[B3LYP-D4/C-PCM with no outer waters] [Hf(C2O4)(OH)(H2O)4]⁺(aq), pentagonal bipyramidal, singlet, ligand bound by 2 carboxyl O; ligand, in any protonation state: oxalate: largest harmonic wavenumber = 3901 1/cm
[B3LYP-D4/C-PCM with no outer waters] [As(C2O4)2(OH)2]− in water, octahedral, singlet, ligand bound by 4 carboxyl O; ligand, in any protonation state: oxalate: largest harmonic wavenumber = 3752 1/cm